Simulation summary

[GGA-PBE] PdRuSi2 (Pmn21): theoretical gap between filled and empty levels = 0.000 eV